[transition-state theory on r²SCAN+rVV10 (no better than guessing on published processes)] bare Cu(111) versus AlN(0001), with NH2 on three in four of the top Al atoms and NH3 on the rest, initial uptake of (cyclopentadienyl)trimethoxohafnium with no inhibitor, precursor supplied at 10 Pa (remark: this method missed its lab check on sticking probabilities; first steps on ideal surfaces, not a film's selectivity; the limits are for a further step that takes 1 s or no time; this approach missed its lab check on selectivity; uptake on AlN may be too low): lower bound on the orders of magnitude by which uptake is faster on Cu(111) than on AlN at 250 °C = 11.6, lower bound on the orders of magnitude by which uptake is faster on Cu(111) than on AlN at 350 °C = 8.9